formula; space group; case; theory; result
BiSnBS₄; P2₁; substitutional In impurity at the Sn site; DFT-HSE06; "(−1/+1) CTL above the VBM 1.01 eV; (−1/+1) CTL below the CBM 1.04 eV"
Cs₂Ba₃Cu₂Sb₂S₁₀; C2/m; Cs vacancy; DFT-HSE06; "(−2/−1) CTL above the VBM 2.05 eV; (−2/−1) CTL below the CBM 0.36 eV"